Simulation summary

ZnGaInO$_4$ (P2/m, no. 10), platinum substituting for gallium, Ga and Zn ordered in rows, charge +2, spin 1/2, about C1 symmetry, nucleus: Pt with 5 O at 1.85 to 2.03 Å, part of the defect and with the most spin / r2SCAN on HSE06 geometries (remark: transition-metal guests' couplings missed their lab check; the orbital term is left out, and may be large; in a test radical the isotropic part was over 25% off the all-electron value) / axial ¹⁹⁵Pt hyperfine coupling b (A∥ = a + 2b): -212 MHz
SiO$_2$ (amorphous, dried, strained and exposed Si, free OH: 1.4/nm²), Si atom (bonded to 3 O and C, and to O of the surface) of intact adsorbed Si(nPr)(OMe)3, adsorption density 0.69 nm⁻² / PBEsol ΔSCF on r2SCAN+rVV10 geometries (remark: its lab check passed, but had no case like this; one small patch, and a learned potential made the glass; the surface is metastable, as it has a lower form) / core-level Si 2p3/2 binding energy (from the vacuum level of the adsorbate-free surface, calibrated to one measured line): 108.45 eV / core-level Si 2p3/2 binding-energy shift (relative to the substrate's own line): -0.12 eV
Ta(NMe2)5 adsorbed on Si(111), with one CH3 on each top Si atom, molecularly adsorbed at 0.87 per nm² / r2SCAN+rVV10 in VASP (remark: not checked against measurements) / adsorption energy (negative if bound): -0.64 eV
HfO$_2$ in non-crystalline form, reaction Hf-O + NH3 → Hf-NH2 + H-O of one molecule with one Hf-O bond, attack on Hf bonded to 6 O, cleaving one typical 2.25 Å bond to O that links 3 Hf, at 106° and 140° to that bond / rev-vdW-DF2 on r2SCAN+rVV10 geometries (remark: barely checked against measurements; a learned potential made the glass; other bonds change too; probably about 0.2 eV too low, to judge by coupled cluster on molecules; the search is unsure in glasses with a metal; the attacked bond doesn't fully break) / transition-state energy (relative to the free gas and the empty glass): 2.58 eV
bare Ru(0001), surface Ru atom (bonded to 9 Ru, and to 2 C of the adsorbate; 0.1 Å above the adsorbate-free surface's top heavy atom) beside intact adsorbed hexafluoroacetylacetone (enol), coverage 0.99 per nm² / r2SCAN+rVV10 / shortest bond length Ru-Ru: 2.62 Å / longest bond length Ru-Ru: 2.84 Å / shortest bond length Ru-C (to the adsorbate): 2.11 Å / longest bond length Ru-C (to the adsorbate): 2.25 Å